Simulation summary

Task: estimate the GGA-PBEsol result for a (100) thin film of NiAu2In (about 8 Å thick ({110} on the underlying tetragonal axes), with Ag for the outermost In).
Answer: mean distance to the nearest neighbour 2.714 Å, height between the outermost atoms 6.126 Å and distance from a replaced site to the nearest atom of the rest of the film 2.785 Å

Q: What does GGA-PBEsol give for cubic Pd6BBi2 [Fm-3m, cubic]?
A: The bulk modulus is 147 GPa.